r2SCAN+U+rVV10 gives LiCa2Mg12Ni4AlO20 in P-1 a net spin moment of 0.00 Bohr magnetons per atom.
r2SCAN+rVV10 predicts that Cs₂K₂MgIn₂As₄ in Pban, orthorhombic has a net spin moment of 0.00 Bohr magnetons per atom.
DFT (r2SCAN) predicts that Ga₇GeTcSi₇O₂₈ in P1, triclinic (remark: the magnetic order is undecided) has a net spin moment of 0.09 Bohr magnetons per atom.
DFT (r2SCAN) predicts that Pd (palladium) in Fm-3m, cubic has a net spin moment of 0.42 Bohr magnetons per atom.
DFT (r2SCAN) gives Ag₂CdSiS₄ in I-4, tetragonal a net spin moment of 0.00 Bohr magnetons per atom.
rev-vdW-DF2 predicts that Ga₆SnO₁₀F₂ in Cm, monoclinic has a net spin moment of 0.00 Bohr magnetons per atom.
r2SCAN+rVV10 predicts that In₄As₃S in I-42m, tetragonal has a net spin moment of 0.00 Bohr magnetons per atom.
DFT (r2SCAN) predicts that LaNiSn₂ in Cmcm, orthorhombic has a net spin moment of 0.00 Bohr magnetons per atom.